r²SCAN+rVV10 with HSE06 band edges run on Ag(110)/tetragonal PbTiO₃(100), coincidence cell 2 (remark: this method failed a lab check: a barrier's change between two metals on one substrate) finished: electron barrier = 0.394 eV, hole barrier = 2.46 eV
r²SCAN+rVV10 with HSE06 band edges run on antifluorite-type Li₂O(111)/W(110) interface finished: electron barrier = 4.84 eV